TiAl3 (space group I4/mmm), He migration by the interstitial mechanism, at the highest saddle for diffusion in three dimensions, He next to 2 Ti and 4 Al | r2SCAN | shortest He-Ti distance: 1.90 Å | shortest He-Al distance: 2.06 Å | distance of He from the nearest ideal Al site: 1.78 Å | length of He's hop: 3.31 Å